- RbMg3ZnPAs2 (space group Pmm2): PBEsol lowest zone-center optical phonon frequency (negative if imaginary) 21.82 1/cm
- ZnMoO4 (space group P2/c), +3% uniaxial strain along [001], other dimensions held: HSE06 lowest zone-center optical phonon frequency (negative if imaginary) 59.82 1/cm